Calculated properties

Crystal & Symmetry & System & Method & Result \\
\hline
ZnAl2O4 spinel & Fd-3m & - & LAK & calculated minimum direct band gap 5.011 eV \\
CuAgZnBr4 & P1 & ordered, space group P1, 67% unlike pairs & DFT-PBEsol & cell volume per atom 26.5 Å^3/atom \\
Cd8SeS3Te4 & C2 & constrained to the Hg8SeS3Te4 lattice & DFT (r2SCAN) & mean nearest-neighbor separation 2.653 angstrom; mean Cd-site bond distance (CN = 4) 2.727 angstrom \\
V2Rh & I4/mmm & - & SevenNet-0 (machine-learned potential) & cell volume per atom 13.7 Å^3/atom \\